First-principles data

crystal; functional; W_sep [J/m²]; shortest interfacial contact distance [Å]; interface dipole barrier [eV]
Mg2GeO4(110) deposited on BAs(110); r²SCAN+rVV10; 1.50; 1.36; 0.989
cubic CdS(110) deposited on Ba3P2O8(01-15); r²SCAN+rVV10; 0.547; 2.27; 0.959